Simulation summary

ordered Sr0.5Ca0.5Pt3Ga2 (P6/mmm, #191) by HSE06 (remark: doubtful) -> density of states within about 0.4 eV of the Fermi level 0.185 states/eV per atom
W2V2S7Se (P1) by rVV10 -> density of states within about 0.4 eV of the Fermi level 0.282 states/eV per atom, spin polarisation near the Fermi level -37.52 %, largest spin moment on one atom 0.775 μB
parkerite-type Ni3Bi2Se2, neutral bismuth vacancy (site 1 of 2), 28 atoms per supercell by LDA -> density of states within about 0.4 eV of the Fermi level 0.458 states/eV per atom
phi-Mn3Al10, rhenium-for-manganese substitution, site fraction 1/6 by HSE06 -> density of states within about 0.4 eV of the Fermi level 0.302 states/eV per atom, spin polarisation near the Fermi level -21.27 %, net spin moment of the cell 12.78 μB, largest spin moment on one atom 3.198 μB
Cu11Sb3 (Pm, #6), neutral copper vacancy (site 2 of 11), 28 atoms per supercell by r²SCAN -> density of states within about 0.4 eV of the Fermi level 0.260 states/eV per atom
Mo8AlCdGe2C4 (Imm2) by HSE06 -> density of states within about 0.4 eV of the Fermi level 0.403 states/eV per atom
Ti3InO (Cmcm, #63), neutral titanium vacancy (14-fold site), 30 atoms per supercell by HSEsol -> density of states within about 0.4 eV of the Fermi level 0.481 states/eV per atom
In5N2As3 (Cm, #8), sulfur-for-nitrogen substitution, site fraction 1/6 by MS-PBEl -> density of states within about 0.4 eV of the Fermi level 0.121 states/eV per atom